DFT results

BaSrO2 (space group P4/mmm) by r2SCAN -> calculated smallest direct gap 2.638 eV
orthorhombic Ti4CN3 (space group Amm2, orthorhombic) by SevenNet-l3i5 (machine-learned potential) (remark: without LO-TO splitting) -> highest zone-center phonon 672 cm-1
trigonal AlIn2P2As (space group P-3m1, trigonal) by HSE06 (remark: doubtful: it includes the strain energy of another functional's geometry) -> formation energy -0.1 eV/atom
MgCoSb (space group F-43m) by HSE06 -> volume 18 Å³/atom